ωB97M-V/SMD//B3LYP-D4 run on first transition state in the aqueous cleavage of the Si-N bond of Si(NH2)(OH)2-N(SiH3)2 (a cluster model of silicon nitride) by HF with H3O⁺, 3 further explicit waters, etchant at 1 mol/L, its parts already together, associative path; at this point: Si-F forms and H transfer finished: Si-N Wiberg bond order (bond to the leaving group) = 0.76, IAO partial charge of the central Si = 1.85 e, leaving N atom charge (IAO) = -1.34 e, Si-F Wiberg bond order (forming bond) = 0.15
ωB97M-V/SMD//B3LYP-D4 run on the second intermediate in the aqueous cleavage of the Si-N bond of Si(NH2)2(OH)-NHSiH3 (a cluster model of silicon nitride) by H2F3⁻, 3 further explicit waters, etchant at 1 mol/L, associative path; at this point: adduct finished: Si-N Wiberg bond order (bond to the leaving group) = 0.81, IAO partial charge of the central Si = 1.84 e, leaving N atom charge (IAO) = -1.18 e, Si–F Wiberg index for the newly created bond = 0.49